First-principles data

formula; case; theory; remark; ⁶⁹Ga isotropic HFC constant [MHz]; principal ⁶⁹Ga hyperfine coupling constant of smallest magnitude [MHz]; principal ⁶⁹Ga hyperfine coupling constant of intermediate magnitude [MHz]; largest-magnitude principal value of the ⁶⁹Ga hyperfine tensor [MHz]
amorphous indium gallium zinc oxide with an atomic ratio of In:Ga:Zn = 1:3:6; "Ga atom (neighbours O at 1.85, 1.86, 1.87 and 1.91 Å; nearest metal Zn at 2.83 Å; 4.55 Å from the defect) at an O vacancy (charge +1; the missing O was bonded to 1 In, 1 Ga and 2 Zn; nearest metals Zn at 1.8 Å, Zn at 1.9 Å, Ga at 2.3 Å, In at 2.5 Å and Zn at 2.8 Å)"; HSE06 on r2SCAN geometries; "not checked against measurements; a learned potential made the glass; this method's Ga and In couplings were 30 to 70% too small in two measured radicals; the isotropic part lacks core polarization; this form is never the stable one in HSE06"; 40.9; 39.2; 39.5; 43.8